Computed values

Ta-substituted InGaZnO₄ (R3m, 25% of the In sublattice, 3.1×10²¹ cm⁻³), non-SOC calculation, crystal with distinct Ga and Zn layers, ordered array of charge-neutral dopants, undoped lattice constants from r2SCAN
functional: HSE06 on r2SCAN geometries
remark: not checked against measurements
mean energy of the lowest minority-spin Ta d level in the conduction band (above the valence band edge): 5.41 eV
bottom of the lowest minority-spin Ta d level in the conduction band (above the valence band edge): 5.27 eV
top of the lowest minority-spin Ta d level in the conduction band (above the valence band edge): 5.62 eV
filling of the lowest minority-spin Ta d level in the conduction band: 0.0 %
share on Ta of the lowest minority-spin Ta d level in the conduction band: 51 %